First-principles data

1. Al2SbAs (space group P3m1), on the lattice of Ga2SbAs: GGA-PBE lowest optical phonon at the zone centre (negative if imaginary) 57.06 cm⁻¹
2. Cr3Se4, two-dimensional crystal: RPBE work function 4.99 eV
3. ordered Sn0.25Si0.25Ge0.5 (space group P-4m2), (001)-plane biaxial strain: -1%: LDA (remark: doubtful: the gap is so narrow that the bands may be crossed or inverted) calculated smallest direct gap 0.091 eV
4. CoNiSnSi (space group P4mm), -1% biaxial strain in the (001) plane: LDA calculated band gap 0.00 eV
5. GaInO3 (space group P6_3/mmc): GGA-PBE formation energy -1.66 eV per atom
6. beta-GaHO2: GGA-PBE electron effective mass 0.28 electron masses
7. GeN4Si2 (space group Pm), (001)-plane biaxial strain: +2%: GGA-PBE electron effective mass 0.38 electron masses
8. C2GaV (space group Cm), (001)-plane biaxial strain: +3%: PET-OMAD-S (machine-learned potential) volume 12.2 Å³ per atom
9. HgLi2Sn (space group F-43m): PET-OMAD-S (machine-learned potential) volume 19.0 Å³ per atom
10. CuOSY (space group Pmm2), at 20 GPa: MACE-MPA-0 (machine-learned potential) volume 14.6 Å³ per atom
11. zinc indium selenide (ZnIn2Se4) (space group Fd-3m): MACE-MPA-0 (machine-learned potential) formation energy -0.55 eV per atom
12. MoSSe (space group P6_3mc): GFN1-xTB (tight binding) (remark: doubtful: it relaxed to a cell whose proportions differ from the given one's by over 8%) energy relative to the P3m1 order -2.049 meV/atom
13. CuNiSn2 (space group P-3m1): GGA-PBE (remark: doubtful: it includes the strain energy of another functional's geometry) formation energy -0.13 eV per atom
14. tetragonal YOCl (space group P4/nmm): GW (G₀W₀@PBEsol) calculated smallest direct gap 6.692 eV
15. barium iron tantalate (Ba2FeTaO6) (space group P4/mmm), -1.2% [100] uniaxial strain: GGA-PBE (remark: not the ground state) density of states within about 0.2 eV of the Fermi level 0.232 states/eV per atom, spin polarisation near the Fermi level -57.36 %, largest spin moment on one atom 3.532 μB, energy relative to the unstrained cell 1.653 meV/atom, uniaxial stress, positive in tension -2.950 GPa
16. CGe2LaMn2 (space group P4/mmm): MACE-MPA-0 (machine-learned potential) (remark: without LO-TO splitting) highest zone-center phonon 422 cm⁻¹